DFT results

rutile TiO2 with 2 Al for Ti and 1 O vacancy in 16 formula units, lowest arrangement found, (110) film clamped to the lattice of MoO2, space group C2, the ideal rutile cell's axes a ≤ b
functional: r2SCAN+rVV10
remark: not checked against measurements; the rutile cell can't hold a distortion that may lower it; for one orientation of the dopants
lattice constant a: 4.748 Å
lattice constant b: 4.748 Å
lattice constant c: 2.781 Å
volume per formula unit: 31.33 Å³
largest deviation of a cell angle from 90°: 1.3 degrees

C54-TiSi$_2$(111), Si-terminated: cyclo[CH(SiH$_2$)CHCHCHCH]* → cyclo[CH(SiH)CHCHCHCH]* + H*
functional: RPBE//rev-vdW-DF2
activation barrier from the adsorbed reactant: 0.26 eV

SiH3(NMe2) adsorbed on amorphous Si3N4 with 4.3 NH2 and 4.3 NH per nm², coverage 0.86 per nm², intact
functional: HSE06-D3//r2SCAN+rVV10
remark: not checked against measurements; one small patch, and a learned potential made the glass; the surface is metastable, as it has a lower form
adsorption energy (negative if bound): -0.73 eV

monolayer WSe2 on a polar monolayer of α-In2Se3-type Ga2Se3, 2×2 on √3×√3 cells, rotated by 30°, the polar layer strained to fit, the polar layer's dipole away from WSe2, which lies on its sixfold side
functional: optB86b-vdW
remark: not checked against measurements
valence band maximum relative to the vacuum above: -5.280 eV
conduction band minimum relative to the vacuum above: -4.984 eV

a-InGaZnO$_4$ model prepared by cooling at 3 K/ps, O atom (bonded to 2 Ga and 1 Zn at 1.83 to 1.88 Å), defect-free, melt-quenched sample 8
functional: r2SCAN
remark: such values missed their lab check; a learned potential made the glass
quadrupole coupling C_Q of ¹⁷O: 5.61 MHz
field-gradient asymmetry η: 0.52

a-In-Ga-O (cation ratio In:Ga = 3:1), In atom (bonded to 4 O; to 5 O without the defect; 2.47 Å from the defect) at an O vacancy (charge +2; the missing O was bonded to 2 In and 1 Ga; nearest metals In at 2.5 Å, In at 2.6 Å, Ga at 2.9 Å, Ga at 3.1 Å and In at 3.5 Å)
functional: HSE06 on r2SCAN geometries
remark: such values missed their lab check, which had only other elements; a learned potential made the glass
quadrupole coupling C_Q of ¹¹⁵In: -284 MHz

Ga dangling bond back-bonded to three N atoms near the interface of SiO$_2$ on the polar faces of Al$_{0.25}$Ga$_{0.75}$N, 0.6 Å into the Al0.25Ga0.75N from interface 1, the metal face, (0001), of Al0.25Ga0.75N against SiO2, total charge +1, reaction: Ga-H + H on an anion → bare Ga + H2
functional: r2SCAN
remark: one path at one site in one model; the reactants have a lower arrangement; only H's modes are counted, with one too many at the saddle; not checked against measurements
zero-point correction to the forward barrier (with hydrogen): -0.102 eV
zero-point correction to the forward barrier (with deuterium): -0.072 eV
zero-point correction to the reverse barrier (with hydrogen): -0.002 eV
zero-point correction to the reverse barrier (with deuterium): -0.001 eV
zero-point correction to the reaction energy (with hydrogen): -0.099 eV
zero-point correction to the reaction energy (with deuterium): -0.070 eV

the gas-phase ligand exchange GaF3 + TiCl4 → GaClF2 + TiCl3F
functional: ωB97X-D3(BJ)
reaction entropy at 298 K and 1 bar: 21.1 J/(mol K)
zero-point contribution to the reaction enthalpy: 0.4 kJ/mol

Sc-doped, O-deficient tetragonal Hf$_{0.75}$Zr$_{0.25}$O$_2$ (P42/nmc) with Sc on 6.25% of cation sites and compensating vacancies on 1.56% of O sites, zero stress, one Hf$_{23}$Zr$_7$Sc$_2$O$_{63}$ special quasirandom structure (SQS)
functional: HSE06
remark: the same calculation in r2SCAN+rVV10 missed its lab check; functionals disagree widely
mean static permittivity (at fixed strain): 104.0
lowest principal static permittivity (at fixed strain): 19.6
middle principal static permittivity (at fixed strain): 77.9
highest principal static permittivity (at fixed strain): 214.4

atomic O adsorbed on α-cristobalite SiO2(101) with 4.9 single silanols per nm², coverage 0.61 per nm², reacted: O2H (with OH from the surface, on Si)
functional: HSE06-D3//r2SCAN+rVV10
remark: the same calculation in r2SCAN+rVV10 missed its lab check; other products may be lower
reactive adsorption energy from the gas (negative if exothermic): -1.70 eV

atomic hydrogen (one atom) on free-standing single-layer graphene with one V_C defect, at the landing position
functional: rev-vdW-DF2 on r2SCAN+rVV10 geometries
net spin moment: 0.83 μB

production of NCO⁻ plus Mg(NCO) by dissociative attachment of a free electron to vapor-phase Mg(NCO)$_2$
functional: PBE0-D3(BJ)//ωB97X-D3(BJ)
remark: not checked against measurements
thermochemical threshold energy at 0 K: 1.18 eV

MoI$_2$* + H* -> MoI* + HI* on Mo (110)
functional: RPBE//rev-vdW-DF2
remark: a bond is so stretched that an adsorbate may be little more than its pieces; no saddle, and the path may rise further; the top lies below the separated reactants or products
energy of the proposed path's top above the separately adsorbed reactants: 1.75 eV

wurtzite AlN with In on 4.17% of the cation sites and Y on 4.17% of the cation sites, stress-free, one quasi-random Al44In2Y2N48 cell, single domain
functional: r2SCAN+rVV10
remark: not checked against measurements
piezoelectric constant e33: 1.56 C/m²
piezoelectric constant e31: -0.62 C/m²
piezoelectric constant e15: -0.34 C/m²
piezoelectric constant e31,f of a clamped film: -1.12 C/m²

substitutional defect I_Te in an unsupported 2H-MoTe$_2$ sheet one monolayer thick
functional: r2SCAN+rVV10
most stable charge with Fermi level in mid gap: 1 e

OsHfP in P$\bar{6}$2m, r²SCAN geometry
functional: r2SCAN + Boltzmann transport with a constant mean free path
remark: this method missed its lab check; so anisotropic that a polycrystal's value can lie far from the mean
apparent carrier density from the size of the mean Hall coefficient at 295 K: 1.04 ×10²² cm⁻³
Hall mobility at 295 K per nm of mean free path: 3.77 cm²/(V s)